Formula; Symmetry; Method; ion-clamped dielectric constant (r²SCAN)
BiIrSe; P2_13; r2SCAN; 20.94
gugiaite (Ca2BeSi2O7); -; r2SCAN; 2.85
CuAl5Se8; F-43m; r2SCAN; 7.40
LiBiSi2O6; C2/c; r2SCAN; 3.24
Bi2Sb2Te3Se3; R3m; r2SCAN; 22.66
scheelite-type NaTcO4; I41/a; r2SCAN; 3.17
ytterbium(II) chloride; Pbca; r2SCAN; 3.71
alumotantite (aluminum tantalate); -; r2SCAN; 4.49
CdAl2Se4; Fd-3m; r2SCAN; 6.96
In2GeS; I-42d; r2SCAN; 11.93
Bi3O2S3; I4/mmm; r2SCAN; 11.89
orthorhombic zirconium(IV) nitride; -; r2SCAN; 9.64
MgHgTe2; I-42d; r2SCAN; 7.62
PbCuAsO4; P-1; r2SCAN; 4.29
zinc orthotitanate; P4_322; r2SCAN; 4.85
AgCu3Ga4Se8; P1; r2SCAN; 9.19